## GaAl2P3 (P3m1, no. 156)
MS2 results
remark: doubtful: it includes the strain energy of another functional's geometry
formation energy from the elements: -0.6 eV/atom

## GeSb2Se2Te2 (R3m, no. 160), nanosheet, layer count 1
TPSS results
remark: doubtful: it includes the strain energy of another functional's geometry
formation energy from the elements: -0.2 eV/atom

## Ga4Al2As3NP2 (C2, no. 5)
PBE results
remark: doubtful
direction-averaged hole mass m_h (harmonic mean): 0.166 mₑ

## L12 PtAu3 (Pm-3m)
EAM (force field) results
alloy formation energy referenced to the Fm-3m phases of platinum and gold: 24.44 meV/atom